CaBiSbTiO6 in R3 by DFT (r2SCAN) (remark: doubtful: the cell and its end members may not have kept one structure) → energy of mixing ΔE_mix (reference states: CaBi2TiO6 and CaSb2TiO6, both in space group R3) 34.17 meV atom⁻¹